At the r2SCAN meta-GGA level, YAg$_2$Al (space group Fm$\bar{3}$m) shows an interband ε$_2$ at 0.5 eV of 15, an interband ε$_2$ at 0.75 eV of 16, an interband ε$_2$ at 1 eV of 26, an interband ε$_2$ at 1.25 eV of 23, an interband ε$_2$ at 1.5 eV of 19 and an interband ε$_2$ at 2 eV of 20. At the r2SCAN meta-GGA level, ScMgCu$_2$ (space group P4/mmm) shows an interband ε$_2$ at 0.5 eV of 56, an interband ε$_2$ at 0.75 eV of 34, an interband ε$_2$ at 1 eV of 15, an interband ε$_2$ at 1.25 eV of 14, an interband ε$_2$ at 1.5 eV of 12 and an interband ε$_2$ at 2 eV of 15. According to r2SCAN meta-GGA, BaSr3Zn4 (space group P4/mmm) has an interband ε$_2$ at 3 eV of 3.6 and an interband ε$_2$ at 5 eV of 3.5. According to r2SCAN meta-GGA, Y$_6$IrSe$_5$ (space group C2/m) has an interband ε$_2$ at 0.5 eV of 22, an interband ε$_2$ at 0.75 eV of 18, an interband ε$_2$ at 1 eV of 14, an interband ε$_2$ at 1.25 eV of 10, an interband ε$_2$ at 1.5 eV of 9.8 and an interband ε$_2$ at 2 eV of 6.7. According to r2SCAN meta-GGA, ordered Ba$_{0.5}$Sr$_{0.5}$In$_2$ (space group P$\bar{6}$m2) has an interband ε$_2$ at 3 eV of 12 and an interband ε$_2$ at 5 eV of 3.1. According to r2SCAN meta-GGA, TaZn$_2$ (space group Fd$\bar{3}$m) has an interband ε$_2$ at 0.5 eV of 40, an interband ε$_2$ at 0.75 eV of 32, an interband ε$_2$ at 1 eV of 41, an interband ε$_2$ at 1.25 eV of 45, an interband ε$_2$ at 1.5 eV of 24 and an interband ε$_2$ at 2 eV of 17. According to r2SCAN meta-GGA, Sr2PtAgZn6 (space group C2/m) has an interband ε$_2$ at 0.5 eV of 100, an interband ε$_2$ at 0.75 eV of 57, an interband ε$_2$ at 1 eV of 43, an interband ε$_2$ at 1.25 eV of 32, an interband ε$_2$ at 1.5 eV of 19 and an interband ε$_2$ at 2 eV of 13. At the r2SCAN meta-GGA level, Ta$_4$VRu$_5$ (space group P4/mmm) shows an interband ε$_2$ at 0.5 eV of 113, an interband ε$_2$ at 0.75 eV of 33, an interband ε$_2$ at 1 eV of 24, an interband ε$_2$ at 1.25 eV of 22, an interband ε$_2$ at 1.5 eV of 24 and an interband ε$_2$ at 2 eV of 26. At the r2SCAN meta-GGA level, Pd$_2$Ag$_4$Au$_3$ (space group C2/m) shows an interband ε$_2$ at 3 eV of 8.4 and an interband ε$_2$ at 5 eV of 4.6. According to r2SCAN meta-GGA, Sr$_2$NiPd$_4$Ga$_3$ (space group P$\bar{4}$m2) has an interband ε$_2$ at 0.5 eV of 86, an interband ε$_2$ at 0.75 eV of 46, an interband ε$_2$ at 1 eV of 32, an interband ε$_2$ at 1.25 eV of 25, an interband ε$_2$ at 1.5 eV of 21 and an interband ε$_2$ at 2 eV of 13. At the r2SCAN meta-GGA level, CuZn4Ga (space group I4/mcm) shows an interband ε$_2$ at 3 eV of 12 and an interband ε$_2$ at 5 eV of 3.8. According to r2SCAN meta-GGA, Zr$_3$AgGa$_3$ (space group C2/m) has an interband ε$_2$ at 3 eV of 12 and an interband ε$_2$ at 5 eV of 10. According to r2SCAN meta-GGA, ScMg$_3$Pd$_{12}$ (space group P4/mmm) has an interband ε$_2$ at 3 eV of 11 and an interband ε$_2$ at 5 eV of 5.2. According to r2SCAN meta-GGA, SrAg$_2$AlS$_4$ (space group I222) has an interband ε$_2$ at 0.5 eV of 13, an interband ε$_2$ at 0.75 eV of 9.2, an interband ε$_2$ at 1 eV of 4.7, an interband ε$_2$ at 1.25 eV of 2.4, an interband ε$_2$ at 1.5 eV of 2.1 and an interband ε$_2$ at 2 eV of 2.0. At the r2SCAN meta-GGA level, Ba$_2$Pt$_2$GaSn$_3$ (space group Cm) shows an interband ε$_2$ at 0.5 eV of 53, an interband ε$_2$ at 0.75 eV of 36, an interband ε$_2$ at 1 eV of 21, an interband ε$_2$ at 1.25 eV of 16, an interband ε$_2$ at 1.5 eV of 14 and an interband ε$_2$ at 2 eV of 13. At the r2SCAN meta-GGA level, CuRh$_2$Se$_4$ (space group Fd$\bar{3}$m) shows an interband ε$_2$ at 3 eV of 11 and an interband ε$_2$ at 5 eV of 6.1.